r2SCAN meta-GGA run on tetragonal Sr2Pd4AgSn3 in P-4m2, #115 finished: Sr-4d N(E_F) per eV per Sr atom = 0.42, Pd-4d N(E_F) per eV per Pd atom = 0.25, Ag-4d N(E_F) per eV per Ag atom = 0.054, Sn-5s N(E_F) per eV per Sn atom = 0.047, Sn-5p N(E_F) per eV per Sn atom = 0.66
r2SCAN meta-GGA run on VSn2 in I4/mcm finished: V-3d N(E_F) per eV per V atom = 0.44, Sn-5s N(E_F) per eV per Sn atom = 0.037, Sn-5p N(E_F) per eV per Sn atom = 0.20
r2SCAN meta-GGA run on monoclinic La8Co3Ni2 in C2/m, #12 finished: La-5d N(E_F) per eV per La atom = 0.85, La-4f N(E_F) per eV per La atom = 0.084, Co-3d N(E_F) per eV per Co atom = 0.26, Ni-3d N(E_F) per eV per Ni atom = 0.26
r2SCAN meta-GGA run on orthorhombic Cu2RhGe in Fmmm, #69 finished: Cu-3d N(E_F) per eV per Cu atom = 0.20, Rh-4d N(E_F) per eV per Rh atom = 0.83, Ge-4s N(E_F) per eV per Ge atom = 0.069, Ge-4p N(E_F) per eV per Ge atom = 0.52
r2SCAN meta-GGA run on rhombohedral MnCo2NiGa4 in R-3m, #166 finished: Mn-3d N(E_F) per eV per Mn atom = 0.28, Co-3d N(E_F) per eV per Co atom = 0.48, Ni-3d N(E_F) per eV per Ni atom = 0.24, Ga-4s N(E_F) per eV per Ga atom = 0.033, Ga-4p N(E_F) per eV per Ga atom = 0.15
r2SCAN meta-GGA run on orthorhombic Ba3In8Ge3 in Immm, #71 finished: Ba-5d N(E_F) per eV per Ba atom = 0.41, In-5s N(E_F) per eV per In atom = 0.060, In-5p N(E_F) per eV per In atom = 0.30, Ge-4s N(E_F) per eV per Ge atom = 0.073, Ge-4p N(E_F) per eV per Ge atom = 0.43
r2SCAN meta-GGA run on CeAsS in Pnma finished: Ce-5d N(E_F) per eV per Ce atom = 0.022, Ce-4f N(E_F) per eV per Ce atom = 0.56, As-4s N(E_F) per eV per As atom = 0.005, As-4p N(E_F) per eV per As atom = 0.026, S-3p N(E_F) per eV per S atom = 0.006
r2SCAN meta-GGA run on tetragonal Ti2Pt9Ga in P4/mmm, #123 finished: Ti-3d N(E_F) per eV per Ti atom = 0.12, Pt-5d N(E_F) per eV per Pt atom = 0.42, Ga-4s N(E_F) per eV per Ga atom = 0.013, Ga-4p N(E_F) per eV per Ga atom = 0.075
r2SCAN meta-GGA run on tetragonal ordered VW0.2Mo0.8 in P4/mmm, #123 finished: V-3d N(E_F) per eV per V atom = 0.60, W-5d N(E_F) per eV per W atom = 0.46, Mo-4d N(E_F) per eV per Mo atom = 0.45
r2SCAN meta-GGA run on Ni3PtGa3Al in R3 finished: Ni-3d N(E_F) per eV per Ni atom = 0.35, Pt-5d N(E_F) per eV per Pt atom = 0.17, Ga-4s N(E_F) per eV per Ga atom = 0.037, Ga-4p N(E_F) per eV per Ga atom = 0.18, Al-3p N(E_F) per eV per Al atom = 0.18
r2SCAN meta-GGA run on cubic Nb3Al3N in Fd-3m, #227 finished: Nb-4d N(E_F) per eV per Nb atom = 0.74, Al-3p N(E_F) per eV per Al atom = 0.17, N-2p N(E_F) per eV per N atom = 0.097
r2SCAN meta-GGA run on monoclinic SrPtSn2 in P2_1/m, #11 finished: Sr-4d N(E_F) per eV per Sr atom = 0.36, Pt-5d N(E_F) per eV per Pt atom = 0.25, Sn-5s N(E_F) per eV per Sn atom = 0.050, Sn-5p N(E_F) per eV per Sn atom = 0.38
r2SCAN meta-GGA run on La3Co2Ge2 in Immm finished: La-5d N(E_F) per eV per La atom = 0.66, La-4f N(E_F) per eV per La atom = 0.070, Co-3d N(E_F) per eV per Co atom = 0.62, Ge-4s N(E_F) per eV per Ge atom = 0.011, Ge-4p N(E_F) per eV per Ge atom = 0.36
r2SCAN meta-GGA run on hexagonal Ti5SiSb3 in P6_3/mcm, #193 finished: Ti-3d N(E_F) per eV per Ti atom = 0.80, Si-3p N(E_F) per eV per Si atom = 0.062, Sb-5s N(E_F) per eV per Sb atom = 0.006, Sb-5p N(E_F) per eV per Sb atom = 0.058
r2SCAN meta-GGA run on orthorhombic La2Au3Ga in Pmm2, #25 finished: La-5d N(E_F) per eV per La atom = 0.82, La-4f N(E_F) per eV per La atom = 0.12, Au-5d N(E_F) per eV per Au atom = 0.056, Ga-4s N(E_F) per eV per Ga atom = 0.049, Ga-4p N(E_F) per eV per Ga atom = 0.58
r2SCAN meta-GGA run on monoclinic Pd8Sb2P in C2/m, #12 finished: Pd-4d N(E_F) per eV per Pd atom = 0.28, Sb-5s N(E_F) per eV per Sb atom = 0.072, Sb-5p N(E_F) per eV per Sb atom = 0.43, P-3p N(E_F) per eV per P atom = 0.41